First-principles data

a tunnelling model on HSE06 with spin–orbit coupling gives Si-site Ga at the junction of amorphous Ti$_{0.50}$(Si,Ge)0.50 with Si$_{0.5}$Ge$_{0.5}$ (sample no. 4, layer 3, site no. 1, local environment: 3 Ge, 1 Si) a log10 of the specific contact resistance in Ω cm² of -9.13.
a tunnelling model on HSE06 with spin–orbit coupling predicts that the Si/amorphous Ti$_{0.50}$Si$_{0.50}$ interface (sample 7) with Ga in place of Si at site 3 of layer 2 (neighboring atoms: 1 Ti and 4 Si) has a log10 of the specific contact resistance in Ω cm² of -8.89.
a tunnelling model on HSE06 with spin–orbit coupling predicts that a-Ti$_{0.50}$Si$_{0.50}$/Si interface model 1 with In_Si in plane 3 (site 2, 4 Si in the first shell) has a log10 of the specific contact resistance in Ω cm² of -8.78.